DFT results

Formula  Symmetry  System  Functional  Remark  Result
B2 HfRu  -  -  r2SCAN  -  absolute Raman scattering efficiency of the strongest line 0 ×10⁻⁹ per cm per sr; Raman scattering efficiency integrated over the whole spectrum 0 ×10⁻⁹ per cm per sr
DyAl3(BO3)4  R32  holes  HSE06  The holes are so heavy that they may hop rather than move in bands, which the calculation assumes  S at carrier concentration 1e+18 cm⁻³ and T = 300 K 829 μV/K; S at carrier concentration 1e+19 cm⁻³ and T = 300 K 631 μV/K; S at carrier concentration 1e+20 cm⁻³ and T = 300 K 432 μV/K; S at carrier concentration 1e+21 cm⁻³ and T = 300 K 232 μV/K
Ba2HoCu3O6  P4/mmm  -  r2SCAN  4f levels left out  formation energy relative to the convex hull 0.0 meV atom⁻¹; density 6.89 g/cm3; μ_net without 4f moments 0.00 μB per formula unit
GaAlTe3  Cc  -  HSE06+SOC  -  intrinsic thermopower at 600 K -363 μV/K; intrinsic thermopower at 900 K -303 μV/K